First-principles data

1. Mn-Pd compound Mn₁₁Pd₂₁ [P4/mmm]: r2SCAN calculated band gap E_g 0.00 eV
2. MgZnSi₂P₄ [I4̄]: HSE06 calculated band gap E_g 2.01 eV
3. lithium tantalum oxide (Li₅TaO₅) [C2/m]: HSE06 calculated band gap E_g 5.41 eV
4. BiAl2S4 [P4/nnc]: r2SCANh calculated band gap E_g 3.48 eV
5. barium tantalum oxide (Ba₃Ta₄O₁₂) [Im3̄m]: HSE06 calculated band gap E_g 0.00 eV
6. SrHBr [P4/nmm]: HSE06 calculated band gap E_g 4.79 eV
7. Li₄Mn₃V₃W₂O₁₆ [Cm]: r2SCAN+U calculated band gap E_g 0.82 eV
8. Ag₂BeSiTe₄ [I4̄]: DD-RSH-CAM with spin-orbit coupling calculated band gap E_g 1.69 eV
9. lithium zinc niobium oxide (Li₂ZnNb₄O₁₂) [P1]: DD-r2SCANH with spin-orbit coupling calculated band gap E_g 5.12 eV
10. copper chromium selenide (CuCr₂Se₄) [Fd3̄m]: r2SCAN calculated band gap E_g 0.00 eV [lab value: band gap = 0 eV (spinel, metallic, no gap)]
11. KNd(CO₃)₂ [Pc]: HSE06 (remark: 4f levels left out) calculated band gap E_g 6.30 eV
12. lanthanum molybdenum oxide (LaMoO₄) [P2₁/c]: HSE06 calculated band gap E_g 2.12 eV